Simulation summary

CuZnCl4 (P-4m2), -1.5% biaxial strain in the (001) plane by PBE+D3(BJ) → strain perpendicular to the (001) plane 2.069 %
Co3Mn (P4/mmm), biaxially strained by -1% in the (001) plane by PBEsol → strain perpendicular to the (001) plane 1.379 %
FeGa3 (P42/mnm), -1.2% biaxial strain in the (001) plane by r2SCAN → strain perpendicular to the (001) plane 1.191 %
HgInGaTe4 (I-4), +1.5% biaxial strain in the (001) plane by PBE → strain perpendicular to the (001) plane -1.620 %
La2Bi (I4/mmm), +1.5% biaxial strain in the (001) plane by PBEsol → strain perpendicular to the (001) plane -0.951 %
CdPb2SeTe2 (I4mm), biaxially strained by +2% in the (001) plane by r2SCAN → strain perpendicular to the (001) plane -0.710 %
chalcopyrite magnesium silicon nitride, biaxially strained by +1.5% in the (001) plane by PBE → strain perpendicular to the (001) plane -2.308 %
CuGe2SrZn (I-4m2), biaxially strained by -0.75% in the (001) plane by PBEsol (remark: doubtful) → strain perpendicular to the (001) plane 0.529 %
tetragonal hafnium oxide, biaxially strained by +0.75% in the (001) plane by LDA → strain perpendicular to the (001) plane -0.309 %
MgO2Zn (P-4m2), biaxially strained by -0.75% in the (001) plane by PBE → strain perpendicular to the (001) plane 1.124 %
SrZn2Ge2 (I4/mmm), -1% biaxial strain in the (001) plane by r2SCAN → strain perpendicular to the (001) plane 0.812 %
PtH4 (I41md), -2% biaxial strain in the (001) plane by PBEsol → strain perpendicular to the (001) plane 3.395 %